formula; space group; functional; shear modulus [GPa]; Young's modulus [GPa]
Hf4AsN4Te; P2/m; DFT (r2SCAN); 73; 190
KSr2YPtZn3; P3m1; r²SCAN+rVV10; 7; 19
Ga2SnGeTe2; R3m; r²SCAN+rVV10; 20; 49
PbMg(BO3)2; R-3; DFT (r2SCAN); 75; 191